Calculated properties

a monoclinic Ga₂Ge₂O₇(100) slab in P2₁/c, No. 14 was studied in band alignment in G0W0 (on r2SCAN's bands), where its ionisation energy by G0W0 equals 10.59 eV and its electron affinity by G0W0 at the most stable face equals 5.08 eV.